crystal; symmetry; system; theory; remark; result
BPSG (Si28B6P4O75 model, Si:B:P = 14:3:2); -; reaction Si-O + H2O → Si-OH + H-O of one molecule with one Si-O bond, post-reaction structure for a 1.61 Å scissile bond chosen as representative, where the attacked silicon had 4 O ligands and the leaving oxygen bound 2 Si at 144° to the bond; r2SCAN+rVV10; the glass is a bond-switching model; "Bader charge on Si at the site of attack 3.26 e; Bader charge on the leaving O atom -1.50 e; Bader effective charge of the O atom originating from the molecule -1.51 e; net Bader charge on the transferring H 0.67 e"
CF on the bare TiN(100) surface; -; molecular adsorption, coverage 0.86 nm⁻²; rev-vdW-DF2; at best metastable, as a reacted form is lower in r2SCAN+rVV10; min. d(C–Ti), adsorbate C to surface Ti 2.19 Å
V_O defect in amorphous In-Ga-Zn oxide, In/Ga/Zn = 4/2/3; -; electron chemical potential at the CBM, ½O2 as the reservoir; r2SCAN; "a learned potential made the glass; not checked against measurements"; std. dev. over samples of the combined lowest formation energy and long-range migration barrier, charge +2 0.19 eV
InGaZnO4 in the amorphous phase; -; "O atom (bonded to 1 In, 2 Ga and 1 Zn; 3.17 Å from the defect) at an O vacancy holding one H (charge -1; as H on metal; the missing O was bonded to 1 In, 1 Ga and 2 Zn; nearest metals Ga at 1.7 Å, Zn at 2.0 Å, Zn at 2.4 Å, In at 3.1 Å and Ga at 3.2 Å)"; LAK on r2SCAN geometries; "such values missed their lab check; a learned potential made the glass; it may ionize in a larger cell; metals trap two of the electrons, and in HSE06 such forms are almost never as stable as charge +1"; NQCC C_Q for ¹⁷O -2.23 MHz
CH4 adsorbate on a fluorinated α-Al2O3(0001) slab, 15.3 bridging F atoms/nm²; -; molecular adsorption, coverage 0.73 nm⁻²; HSE06-D3//r2SCAN+rVV10; not checked against measurements; electronic adsorption energy ΔE_ads, exothermic negative -0.14 eV
hafnium dioxide; Pca21; Lu_Hf center, net spin moment: 2 μB for charge +1, 1 μB for charge 0; r2SCAN; "the same atoms are lower as another defect; one charge would lose its carrier to a band; from an extrapolated curve; such values missed their lab check"; "relaxation energy in charge state +1, from the equilibrium geometry of charge state 0 0.53 eV; electron–phonon coupling strength (Huang–Rhys factor) in charge state +1, from the geometry of charge state 0 16"
zinc-blende carborundum; -; O_C-V_Si associate, 3C polytype, charge +1, spin 3/2, about C3v symmetry, nucleus: Si with 4 C at 1.88 to 1.89 Å, 4.61 Å from the atom with the most spin, mean of 6 alike; r2SCAN on HSE06 geometries; "a state with opposed spins is lower; not HSE06's ground state; the isotropic part lacks core polarization"; "²⁹Si a_iso -2.45 MHz; anisotropic HF interaction constant b for ²⁹Si (defined by A∥ = a + 2b) -0.47 MHz"
near-interface Ga dangling bond backed by three N, SiO2 on the polar faces of GaN; -; 0.7 Å into the GaN from interface 1, the Ga face, (0001), of GaN against SiO2, total charge 0, reaction: Ga• + H2 → Ga-H + H; RPBE + transition-state theory with a kT/h prefactor; "one path at one site in one model; the released atom ends up bonded, not free; not checked against measurements"; "log10 of the ZPE-corrected reverse rate constant in s⁻¹ at 125 °C 7.8; log10 of the ZPE-corrected reverse rate constant in s⁻¹ at 400 °C 10.1"
SiO2 glass; -; reaction Si-O + NH3 → Si-NH2 + H-O of one molecule with one Si-O bond, for one representative 1.63 Å Si–O bond, attacked Si coordinated by 4 O, leaving O by 2 Si, Si–O–Si angle 125°; r2SCAN on r2SCAN+rVV10 geometries; "barely checked against measurements; a learned potential made the glass; probably about 0.2 eV too low, to judge by coupled cluster on molecules"; "barrier height ΔE‡ relative to the infinitely separated molecule and glass 2.02 eV; Ea (from the molecule's lowest state next to the bond) 2.09 eV"
monolayer SnSe2 on monolayer HfSe2 in antiparallel AbC AcB stacking; -; stacking listed bottom to top, anions in uppercase, layers strained to a common in-plane lattice constant; rev-vdW-DF2; not checked against measurements; "energy of the valence band top measured from the vacuum level above -5.783 eV; CBM vs. vacuum (top surface) -5.403 eV"
(Gd, Sc)-codoped HfO2 in the antipolar Pbca structure (3.12% and 3.12% cation substitution, respectively, with compensating vacancies at 1.56% of O sites); -; zero pressure, one Hf30GdScO63 SQS; LDA; not checked against measurements; "shortest pseudocubic lattice parameter 4.968 Å; intermediate pseudocubic lattice constant 5.014 Å; largest pseudocubic lattice parameter 5.184 Å"
*Ta(CH3O)3(NH2) → *Ta(CH3OH)(CH3O)2(NH) on ε-TaN(10-11) (N-terminated); -; -; harmonic transition-state theory on RPBE//rev-vdW-DF2; -; "log10 of the rate constant of the forward reaction in s⁻¹ at 200 °C 2.0; log10 of the rate constant of the forward reaction in s⁻¹ at 300 °C 4.1; log10 of the rate constant of the forward reaction in s⁻¹ at 400 °C 5.5; log10 of the reverse rate coefficient in s⁻¹ at 300 °C 9.0"
HfO2 (polar orthorhombic, Pca2_1) co-doped with Y on 6.25% and Si on 3.12% of cation sites, with charge-compensating vacancies on 1.56% of the O sublattice; -; zero stress, one Hf29Y2SiO63 SQS supercell, coherent switching path through the t-phase; r2SCAN; "the same calculation in r2SCAN+rVV10 missed its lab check; real films switch at far lower fields"; "intrinsic coercive field from max. dE/dP along the path, forward switching 11.4 MV/cm; ideal coercive field from the steepest point of the switching energy profile, backward 8.1 MV/cm"
O on N's site in a stack of amorphous ZrO2 between TiN(001) electrodes with 5.2 more O per nm²; -; in the electrode's outer plane at interface 1, at a site bonded to 5 Ti, 8.6×10¹³ per cm²; LAK; one site in one model; charge state of the O atom by Bader charge partitioning -1.37 e
native cobalt oxide, modelled as wurtzite CoO(0001) with 5.7 bridging OH/nm²; -; reaction RuCp2 → Ru(C5H5)* + C5H5* (RuCp2 = bis(cyclopentadienyl)ruthenium), supercell area 1.40 nm², p_gas = 10 Pa; transition-state theory on r2SCAN+rVV10; "this method missed its lab check on sticking probabilities; a lower path may exist; the product can fall back, so it assumes a further step that takes 1 s; the saddle covers only part of the step; with estimated vibrations"; "log₁₀ of the net reaction rate per surface site (s⁻¹) at 150 °C, side reactions ignored -19.4; log₁₀ of the net reaction rate per surface site (s⁻¹) at 250 °C, side reactions ignored -18.2; log₁₀ of the net reaction rate per surface site (s⁻¹) at 350 °C, side reactions ignored -17.4; log₁₀ of the net reaction rate per surface site (s⁻¹) at 450 °C, side reactions ignored -16.8"
cobalt disilicide; Fm-3m; substrate-free layer, 4.91 nm thick, parallel to the (111) plane, 48 atomic layers thick, terminated on each side by Si 0.77 Å above the next Co plane before relaxation, current in the [10-1] direction at 300 K; PBEsol on rescaled r2SCAN geometries; not checked against measurements; "width-normalised Sharvin conductance GSh/W 47.2 G₀/nm; ballistic conductance per unit cross-sectional area 0.744 ×10¹⁵ S/m²; ballistic conductance per unit area relative to bulk 0.926; conductivity ratio σ/σ_bulk assuming equal, constant relaxation times 0.761"
polar orthorhombic HfO2 (space group 29) with a cation-site Ce fraction of 3.12%; -; zero stress, single Hf31CeO64 SQS cell, homogeneous polarization switching with polar and spacer layers interchanged; LDA; "not checked against measurements; another path to the same state is lower"; ΔEsw (switching barrier) 130.1 meV per formula unit
the reaction CH2C* → CH2* + C* on Si-terminated HfSi(210) (axes b < c < a); -; -; harmonic transition-state theory on r2SCAN+rVV10//rev-vdW-DF2; the same calculation in rev-vdW-DF2 missed its lab check on barriers; "log10 of the rate constant of the forward reaction in s⁻¹ at 200 °C -9.4; log10 of the rate constant of the forward reaction in s⁻¹ at 300 °C -5.4; log10 of the rate constant of the forward reaction in s⁻¹ at 400 °C -2.7"
nickel disilicide; Fm-3m; unsupported nanowire of diameter 0.81 nm with its axis along [110], made, 15 atoms/cell, cell formula Ni5Si10; r2SCAN; "magnetic here, unlike the bulk, perhaps spuriously; another spin state competes"; density of states at the Fermi level 0.345 states/(eV atom)
short-circuited TiN(111)/Al0.67Sc0.33N(0001)/TiN(111) capacitor with a wurtzite film and Ti-terminated electrodes; -; monodomain ordered-alloy ferroelectric (zigzag minority-cation chains) 12 cation layers thick, B1 TiN constrained to its in-plane lattice, abrupt interfaces; TASK on r2SCAN+rVV10 geometries; "not checked against measurements; the electrode is strained by up to 5.6%"; out-of-plane E-field in the film (negative if depolarizing) 4.3 MV/cm
transition state for gas-phase addition of HCHO to MoO2Br2 to form Mo(HCOO)(OH)Br2; -; step 1 of 2 on the singlet surface; ωB97X-D3(BJ); -; "H-C bond length (bond that breaks during the reaction) 1.10 Å; bond order (Mayer) of the H–C bond broken on going from reactants to products 0.93; H-O internuclear distance for the bond formed in going from reactants to products 2.25 Å; Mayer bond order for the hydrogen–oxygen bond established in the course of the reaction 0.00; C-O internuclear distance for the bond formed in going from reactants to products 3.16 Å; Mayer bond order for the carbon–oxygen bond established in the course of the reaction 0.00"
ScAl7N8; Cm; As_i center, ordered phase of the alloy; r2SCAN; "the spin is unsure; a lower state may be missing; the guest may have taken a host atom's site"; no. of unpaired e⁻ (charge -3) 0.0
Si in the symmetric tilt Σ3(112)/[1-10] GB of fcc Rh; -; interstitial site of lowest energy, 1 impurity atom per 0.71 nm²; r2SCAN; this method missed its lab check; ΔE_seg (bulk Rh substitutional reference, negative = exothermic segregation) -0.04 eV
one Sb atom on a free-standing trigonal-prismatic (1H) MoS2 monolayer missing one S atom from its upper face; -; -; rev-vdW-DF2 on r2SCAN+rVV10 geometries; the same calculation in r2SCAN+rVV10 missed its lab check; "binding energy at the most stable site, relative to the free atom (positive = bound) 3.35 eV; saddle-point energy for passing through, measured from the free-atom limit 4.26 eV; energy of the lowest-energy site referenced to the adatom on the pristine sheet -2.85 eV; transition-state energy for passing through the sheet, relative to an adatom on the pristine sheet 4.76 eV"
non-crystalline Si3N4 with 4.3 surface NH2 and 4.3 surface NH per square nanometer; -; reaction N-H* + Ru(EtCp)(dmpd) → N-Ru(EtCp)* + Hdmpd (Ru(EtCp)(dmpd) = (2,4-dimethylpentadienyl)(ethylcyclopentadienyl)ruthenium), supercell area of 1.16 nm²; HSE06-D3(BJ)//r2SCAN+rVV10; "not checked against measurements; its edge-sharing tetrahedra may be unusually reactive; one patch of a glass that a learned potential made; the slab has a lower form"; "energy change of reaction from isolated reactants to adsorbed products -0.29 eV; overall reaction energy, separated reactants to separated products 1.50 eV; by-product desorption energy 1.80 eV"
gas-phase dissociative ionization e⁻ + CuCp(CO) → CuCp + CO⁺ + 2 e⁻; -; -; PBE0-D3(BJ)//ωB97X-D3(BJ); not checked against measurements; 0 K thermochemical threshold energy 16.06 eV
one added water molecule (whole or as two hydroxyls) in amorphous In-Ga oxide (In:Ga = 1:1); -; at a site beside a void where it rests at charge 0 as two hydroxyls, with O bonded to Ga at 1.86 Å, In at 2.05 Å, and O bonded to In at 2.12 Å, In at 2.17 Å, Fermi level at the conduction band minimum, against water vapour; r2SCAN; "a learned potential made the glass; not checked against measurements, and a related check on crystals missed; without dispersion; one site in one model; includes a lasting rearrangement of the glass"; E_f (q = 0) -1.44 eV
gallium(III) arsenide; F-43m; periodically ordered alloy containing 1 Mg_Ga per 8 Ga lattice sites, neutral Ga7MgAs8 supercell, space group F-43m, uniaxial tension along [111], all other stress components relaxed; r2SCAN; -; "volume strain εV in tension at ε = 1% 0.5 %; volume strain εV in tension at ε = 2.5% 1.2 %; volume strain εV in tension at ε = 5% 2.5 %; volume strain εV in tension at ε = 7.5% 4.1 %; volume strain εV in tension at ε = 10% 5.8 %; volume strain εV in tension at ε = 12.5% 7.7 %"
phosphorus–bismuth neutral-atom pair in isolation; -; phosphorus projectile, bismuth target at rest, energies in the laboratory system, classical scattering by the repulsive branch of the lowest state identified; scalar-relativistic r2SCAN; not checked against measurements; "stopping cross section due to elastic nuclear collisions at 115 eV 117 eV Å²; stopping cross section due to elastic nuclear collisions at 344 eV 213 eV Å²; stopping cross section due to elastic nuclear collisions at 1148 eV 378 eV Å²; stopping cross section due to elastic nuclear collisions at 3445 eV 570 eV Å²"
gas-phase dissociative electron attachment e⁻ + Zn(OH)(acac) → Zn(OH) + acac⁻; -; acac: acetylacetonato; PBE0-D3(BJ)//ωB97X-D3(BJ); not checked against measurements; 0 K thermochemical threshold energy 1.31 eV
the gas-phase dissociative ionization e⁻ + AlMe(NMe3) → AlMe + NMe3⁺ + 2 e⁻; -; -; r2SCAN-D4//ωB97X-D3(BJ); not checked against measurements; 0 K thermochemical threshold energy 8.07 eV
cobalt substituted for silicon at the (011) twin boundary in C54-structured TiSi2; -; one solute per 1.13 nm² of boundary, lattice parameters ordered a < b < c; r2SCAN; not checked against measurements; impurity segregation energy at the most favourable site with respect to a substitutional lattice site in bulk TiSi2 (negative = exothermic) -0.53 eV